DFT results

HSE predicts that an O vacancy in amorphous In-Ga-Zn oxide (In:Ga:Zn = 1:2:1) (mean over 4 sites with 1 In + 2 Ga + 1 Zn around the O site) (remark: a learned potential made the glass; probably too shallow; leaves out levels buried in the valence band) has an EKS − E_CBM for the filled defect level, q = 0 of -1.73 eV.
HISS gives one H sitting in an O vacancy of amorphous Ga-Zn oxide having Ga:Zn = 1:1 (site mean) (remark: a learned potential made the glass; not checked against measurements; leaves out levels buried in the valence band, so may be too shallow; some of its traps are shallow in r2SCAN, and may ionise in a larger cell) an EKS − E_CBM for the filled defect level, q = -1 of -2.22 eV.
HSE predicts that O-vacancy defect in low-density a-InGaZnO4 (4.75 g cm⁻³) (site mean) (remark: a learned potential made the glass; probably too shallow; leaves out levels buried in the valence band, so may be too shallow) has an EKS − E_CBM for the filled defect level, q = 0 of -1.66 eV.
r²SCAN gives interstitial hydrogen in amorphous indium gallium zinc oxide (In:Ga:Zn = 1:1:4) (site mean) (remark: a learned potential made the glass; not checked against measurements; leaves out levels buried in the valence band, so may be too shallow; some of its traps are shallow in r2SCAN, and may ionise in a larger cell) a filled Kohn-Sham defect level relative to the conduction band minimum (charge -1, as a hydroxyl beside two trapped electrons) of -0.25 eV.
HSE06 (relaxed in HSE06) gives O-site vacancy in amorphous quaternary In–Ga–Zn–O, In:Ga:Zn = 10:1:1 (site mean) (remark: a learned potential made the glass; probably too shallow; leaves out levels buried in the valence band, so may be too shallow; some of its traps are shallow in r2SCAN, and may ionise in a larger cell) an EKS − E_CBM for the filled defect level, q = 0 of -1.03 eV.
HISS predicts that an O vacancy occupied by a single H atom in amorphous In-Ga-Zn-O (In:Ga:Zn = 5:1:6) (site mean) (remark: a learned potential made the glass; not checked against measurements; leaves out levels buried in the valence band, so may be too shallow; some of its traps are shallow in r2SCAN, and may ionise in a larger cell) has an EKS − E_CBM for the filled defect level, q = -1 of -1.03 eV.
r²SCAN predicts that V_O defect in amorphous Ga2O3 (site mean) (remark: a learned potential made the glass; probably too shallow; leaves out levels buried in the valence band, so may be too shallow) has an EKS − E_CBM for the filled defect level, q = 0 of -1.72 eV.
HISS gives an O vacancy holding one H in amorphous In-Ga-Zn oxide (In:Ga:Zn = 2:1:3) (mean over sites) (remark: a learned potential made the glass; not checked against measurements; leaves out levels buried in the valence band, so may be too shallow; some of its traps are shallow in r2SCAN, and may ionise in a larger cell) an EKS − E_CBM for the filled defect level, q = -1 of -1.13 eV.
HISS gives interstitial hydrogen in amorphous indium gallium zinc oxide (In:Ga:Zn = 1:3:6) (site mean) (remark: a learned potential made the glass; not checked against measurements; leaves out levels buried in the valence band, so may be too shallow; some of its traps are shallow in r2SCAN, and may ionise in a larger cell) a filled Kohn-Sham defect level relative to the conduction band minimum (charge -1, as a hydroxyl beside two trapped electrons) of -1.58 eV.
HSE06 (relaxed in HSE06) predicts that interstitial hydrogen in amorphous indium gallium zinc oxide (In:Ga:Zn = 4:1:1) (site mean) (remark: a learned potential made the glass; not checked against measurements; leaves out levels buried in the valence band, so may be too shallow; some of its traps are shallow in r2SCAN, and may ionise in a larger cell) has a filled Kohn-Sham defect level relative to the conduction band minimum (charge -1, as a hydroxyl beside two trapped electrons) of -0.84 eV.
HSE predicts that an O vacancy occupied by a single H atom in amorphous In-Ga-Zn-O (In:Ga:Zn = 1:3:2) (site mean) (remark: a learned potential made the glass; not checked against measurements; leaves out levels buried in the valence band, so may be too shallow; some of its traps are shallow in r2SCAN, and may ionise in a larger cell) has an EKS − E_CBM for the filled defect level, q = -1 of -1.22 eV.
r²SCAN gives oxygen vacancy in amorphous mixed In–Ga oxide, metal ratio In:Ga = 1:1 (site mean) (remark: a learned potential made the glass; probably too shallow; leaves out levels buried in the valence band, so may be too shallow; some of its traps are shallow in r2SCAN, and may ionise in a larger cell) an EKS − E_CBM for the filled defect level, q = 0 of -0.85 eV.
r²SCAN predicts that H_i defect in amorphous In-Zn oxide, cation ratio In:Zn = 2:1 (site mean) (remark: a learned potential made the glass; not checked against measurements; leaves out levels buried in the valence band, so may be too shallow; some of its traps are shallow in r2SCAN, and may ionise in a larger cell) has a filled Kohn-Sham defect level relative to the conduction band minimum (charge -1, as a hydroxyl beside two trapped electrons) of -0.02 eV.
HSE predicts that H_i defect in amorphous In-Ga oxide, cation ratio In:Ga = 1:2 (site mean) (remark: a learned potential made the glass; not checked against measurements; leaves out levels buried in the valence band, so may be too shallow; some of its traps are shallow in r2SCAN, and may ionise in a larger cell) has a filled Kohn-Sham defect level relative to the conduction band minimum (charge -1, as a hydroxyl beside two trapped electrons) of -1.29 eV.
r²SCAN gives oxygen vacancy in amorphous mixed In–Ga oxide, metal ratio In:Ga = 3:1 (site mean) (remark: a learned potential made the glass; probably too shallow; leaves out levels buried in the valence band, so may be too shallow; some of its traps are shallow in r2SCAN, and may ionise in a larger cell) an EKS − E_CBM for the filled defect level, q = 0 of -0.48 eV.
HSE gives interstitial hydrogen in amorphous indium gallium zinc oxide (In:Ga:Zn = 1:4:1) (site mean) (remark: a learned potential made the glass; not checked against measurements; leaves out levels buried in the valence band, so may be too shallow; some of its traps are shallow in r2SCAN, and may ionise in a larger cell) a filled Kohn-Sham defect level relative to the conduction band minimum (charge -1, as a hydroxyl beside two trapped electrons) of -1.34 eV.
HSE gives oxygen vacancy in amorphous mixed In–Zn oxide, metal ratio In:Zn = 1:1 (averaged over 3 sites with 2 In and 1 Zn around the O site) (remark: a learned potential made the glass; probably too shallow; leaves out levels buried in the valence band; some of its traps are shallow in r2SCAN, and may ionise in a larger cell) an EKS − E_CBM for the filled defect level, q = 0 of -1.09 eV.
HSE gives an O vacancy in amorphous Ga-Zn oxide (Ga:Zn = 1:5) (mean over 6 sites with 1 Ga + 2 Zn around the O site) (remark: a learned potential made the glass; probably too shallow; leaves out levels buried in the valence band) an EKS − E_CBM for the filled defect level, q = 0 of -1.65 eV.
HSE gives O-site vacancy in amorphous quaternary In–Ga–Zn–O, In:Ga:Zn = 3:2:1 (mean for 4 oxygen sites, each surrounded by 1 In, 1 Ga and 1 Zn) (remark: a learned potential made the glass; probably too shallow; leaves out levels buried in the valence band; some of its traps are shallow in r2SCAN, and may ionise in a larger cell) an EKS − E_CBM for the filled defect level, q = 0 of -1.18 eV.